Computed values

Formula & Space group & System & Theory & Remark & Result \\
\hline
a-InGaZnO4 (cooling rate 270 K/ps) & - & Ga atom (bonded to 4 O at 1.80 to 1.91 Å), defect-free, quenched sample 4 & HSE06 on r2SCAN geometries & such values missed their lab check; a learned potential made the glass & ⁷¹Ga C_Q 22.1 MHz \\
α-aluminum oxide & - & V_Al, net spin 3 μB at charge 0 and 2 μB at charge -1 & r2SCAN + one-dimensional multiphonon theory with HSE06 coupling & the spin is unsure; from an extrapolated curve; other routes probably dominate; such values missed their lab check badly, and real capture can be far faster & hole-capture cross section of the -1 charge state at 300 K, direct multiphonon process 1.9e-16 cm² \\
HfF4(100) & - & reaction Hf* + 4 F* + 2 HNMe2(g) → Hf vacancy + HfF2(NMe2)2(g) + 2 HF(g) at a top Hf atom (originally bonded to 6 F), 1.52 nm² cell & RPBE//r2SCAN+rVV10 & r2SCAN+rVV10 missed its lab check on which materials etch & overall reaction energy, normalized per atom removed 3.24 eV \\
silicon (100)-(2×1) with a single hydrogen on each dimer atom & - & etch step Cl2(g) → Cl (on a further Si) + Cl (on the site's own Si and its neighbour Si), with the surface's Si-Si (the named bond) parted (the first reaction of Cl2 near the Si-Si dimer bond of (*Si)2(*SiH)SiCl), 1.18 nm² cell & rev-vdW-DF2//r2SCAN+rVV10 & r2SCAN+rVV10 missed its lab check on barriers; another bond may react more easily & barrier height measured from the adsorbed state 0.31 eV; energy of the transition state relative to the isolated reactants 0.03 eV; Eb,rev 1.58 eV; overall activation barrier (maximum energy increase from any state to a subsequent one) 0.31 eV \\
1:1 complex formation in water (Zr(O2)(OH)2(H2O)2 + H2O2 ⇄ Zr(O2)2(H2O)4) & - & ligand, in any protonation state: peroxide & r2SCAN-D4/SMD//B3LYP-D4 with 12 explicit outer waters & not checked against measurements, and ωB97M-V/SMD's mean absolute error on binding constants is 1.8 log units & base-10 logarithm of the equilibrium constant at 25 °C 11.9 \\
Si-N bond breaking by H2O, with assistance from H3PO4, in the water-solvated Si(NH2)3-N(CH3)2 cluster model of SiCN & - & 3 further explicit waters, etchant at 1 mol/L, associative path & LC-ωPBE-D3(BJ)/SMD//B3LYP-D4 & this method missed its lab check; the change with temperature is unreliable; probably overstates the barrier, as another protonated group would leave first; ωB97M-V's Si-N barriers are far below those from measured etch rates & log10 of the reaction rate per bond in 1/s from the Eyring equation at 80 °C with 1 M etchant 0.4; log10 of the reaction rate per bond in 1/s from the Eyring equation at 160 °C with 1 M etchant 2.9 \\
oxidative addition reaction RhCl3 + HCl → RhHCl4 in the gas phase & - & - & transition-state theory with Eckart tunneling on PW6B95-D3(BJ)//ωB97X-D3(BJ) & the same calculation in ωB97M-V missed its lab check on rates; a ground state's spin is unsure; needs a change of spin, so may be far slower; may be far slower at low pressure; a path in another spin may be far faster & base-10 logarithm of the bimolecular rate constant in cm³ molecule⁻¹ s⁻¹ for the triplet path at 100 °C in the high-pressure limit -25.3; base-10 logarithm of the bimolecular rate constant in cm³ molecule⁻¹ s⁻¹ for the triplet path at 200 °C in the high-pressure limit -22.5; base-10 logarithm of the bimolecular rate constant in cm³ molecule⁻¹ s⁻¹ for the triplet path at 300 °C in the high-pressure limit -20.7; base-10 logarithm of the bimolecular rate constant in cm³ molecule⁻¹ s⁻¹ for the triplet path at 400 °C in the high-pressure limit -19.3 \\
GaEt3 adsorbed on bare Si0.5Ge0.5(100), with buckled dimers (p(2×2)) & - & coverage 0.82 per nm², reacted: split into GaC4H10 (on Ge) and C2H5 (on Si), 1 Ga-C bond opened & HSE06-D3//r2SCAN+rVV10 & the same calculation in r2SCAN+rVV10 missed its lab check; one random arrangement of the alloy; other products may be lower & reactive adsorption energy relative to the gas-phase molecule (negative = exothermic) -3.10 eV \\
Mn_Se point defect in suspended monolayer 2H-WSe2 & - & - & dielectric-dependent range-separated hybrid r2SCAN & such values missed their lab check & donor level (+1/0) above Ev 0.32 eV; donor level (+1/0) below Ec 2.26 eV; defect level ε(+1/0) with respect to the vacuum level -5.45 eV; acceptor level (0/−1) above Ev 2.16 eV; acceptor level (0/−1) below Ec 0.42 eV; defect level ε(0/-1) with respect to the vacuum level -3.61 eV \\
molybdenum phosphide & #187 & suspended (0001)-oriented film, 0.48 nm in thickness,, 3 atomic layers, both faces P-terminated, 300 K, current along [11-20] & RPBE on rescaled r2SCAN geometries & not checked against measurements; a lower magnetic state may have been missed & Sharvin conductance per unit width with EF shifted by -0.2 eV 8.11 G₀/nm; Sharvin conductance per unit width with EF shifted by -0.1 eV 7.89 G₀/nm; Sharvin conductance per unit width with EF shifted by +0.1 eV 7.90 G₀/nm; Sharvin conductance per unit width with EF shifted by +0.2 eV 8.01 G₀/nm \\
Ge(111), with one H on each top Ge atom & - & etch step (*Ge)GeI3 → *GeI + GeI2(g) (GeI2 leaving), 1.25 nm² cell & HSE06-D3(BJ)//r2SCAN+rVV10 & its k-points omit Γ, so the gap may be too wide & calculated HOMO–LUMO gap of the thin slab before the step, including surface states 1.57 eV; HOMO level of the slab before the etch step (E_vac = 0) -5.37 eV; energy of the lowest unoccupied state of the initial slab, referenced to vacuum -3.80 eV; calculated post-step slab gap (thin slab, incl. surface states, free of gaseous products) 1.82 eV; highest occupied eigenvalue of the reacted slab, referenced to the vacuum level, with no gas-phase products present -5.12 eV; lowest unoccupied energy level of the slab relative to vacuum after the reaction step and removal of any gaseous product -3.31 eV \\
MoCl3(ads) → MoCl2(ads) + Cl(ads) on Si-terminated Mo5Si3(110) & - & - & rev-vdW-DF2 & this method missed its lab check & activation energy (Ea) relative to the adsorbed reactant state 0.62 eV \\
pristine RuAl(110) & - & C atom (in CH3; bonded to 3 H, and to 2 Ru and Al of the surface) of reacted ZnMe2 (split into CH3Zn (on Ru) and CH3 (on Al and Ru)), coverage 1.00 per nm² & RPBE ΔSCF on r2SCAN+rVV10 geometries & its lab check passed, but had no case like this; other products may be lower & C 1s XPS peak position on a Fermi-referenced binding-energy scale calibrated with one measured line 284.10 eV \\
S at the Sn site of monolayer SnS in its puckered, phosphorene-type phase (free-standing) & - & - & dielectric-dependent range-separated hybrid r2SCAN & - & most positive stable charge state 2 e; most negative thermodynamically stable charge -2 e \\
amorphous indium gallium zinc oxide with an atomic ratio of In:Ga:Zn = 4:2:3 & - & O atom (bonded to 2 In and 1 Ga; 2.46 Å from the defect) at an O vacancy (charge +2; the missing O was bonded to 1 In, 2 Ga and 1 Zn; nearest metals In at 2.2 Å, Ga at 2.2 Å, Ga at 2.4 Å, Zn at 3.1 Å and Ga at 3.2 Å) & DFT (r2SCAN) & not checked against measurements; a learned potential made the glass; the structure isn't a minimum in HSE06; without the cell's charged background, about 0.2 eV higher per unit of positive charge; with the core hole its sign may differ & initial-state ΔBE(O 1s) vs. the O mean in the defect-free film -0.08 eV; O 1s binding energy shift without final-state effects, relative to the same atom in the absence of the defect 0.42 eV \\
LaAlO3 (perovskite) & - & (001) film at +3% biaxial strain, space group Imma, pseudocubic axes a ≤ b & DFT-LDA & not checked against measurements & a-axis length 3.861 angstrom; unit-cell edge length b 3.861 angstrom; unit-cell dimension c 3.663 angstrom; unit-cell volume per formula unit (V/Z) 54.61 Å³; average inter-octahedral bond angle at the shared anions 166.8 ° \\